Formula & Symmetry & System & Functional & Result \\
\hline
MnCoTe & F-43m & Zn substituting for Co, 1 in 8 & PW91 & electronic DOS in a window of about ±0.4 eV centered on the Fermi energy 0.396 states/eV per atom; spin polarization near the Fermi level 68.00 %; total spin magnetic moment of the cell 34.91 μ_B; largest local spin magnetic moment μ_spin 3.575 μ_B \\
La1 Ru2 Si2 & I4/mmm, tetragonal & neutral Va_Ru defect, 25-atom cell & PBE & electronic DOS in a window of about ±0.4 eV centered on the Fermi energy 0.576 states/eV per atom \\
Sc1 Se2 Te2 V1 & P-6m2, hexagonal & Bi_Se defect, 1 in 8 & PBE+D3(BJ) & electronic DOS in a window of about ±0.4 eV centered on the Fermi energy 0.722 states/eV per atom; spin polarization near the Fermi level -1.76 %; total spin magnetic moment of the cell 2.544 μ_B; largest local spin magnetic moment μ_spin 0.993 μ_B \\
Au1 Ca4 In1 N2 & Amm2, orthorhombic & - & PBEsol & electronic DOS in a window of about ±0.4 eV centered on the Fermi energy 0.323 states/eV per atom; highest zone-center phonon frequency of the computed cell 469.1 cm-1; energy of mixing ΔE_mix (reference states: Ca2AuN and Ca2InN, both in space group P21/m) 21.79 meV atom⁻¹ \\
alpha-MoGe2 & - & - & PBE & electronic DOS in a window of about ±0.4 eV centered on the Fermi energy 0.154 states/eV per atom \\
Co3NiSi8 & Cmmm & Au substituting for Co (site 2 of 2), 1 in 6 & vdW-DF & electronic DOS in a window of about ±0.4 eV centered on the Fermi energy 0.206 states/eV per atom \\
Ca4 In2 N1 & I41/amd, tetragonal & - & r²SCAN & electronic DOS in a window of about ±0.4 eV centered on the Fermi energy 0.271 states/eV per atom \\
Ag1 Pb1 & Pm-3m, cubic & neutral Va_Pb defect, 32-atom cell & PBE & electronic DOS in a window of about ±0.4 eV centered on the Fermi energy 0.369 states/eV per atom \\